Simulation summary

cubic ordered Ba₀.₂₅Ca₀.₇₅S (Pm3̄m, No. 221)
functional: DFT (PBE)
mixing energy relative to CaS and BaS in the Fm3̄m structure: 108.7 meV/atom

tetragonal ordered Ba₀.₅Ca₀.₅S (P4/mmm, No. 123)
functional: DFT (PBE)
mixing energy relative to CaS and BaS in the Fm3̄m structure: 124.0 meV/atom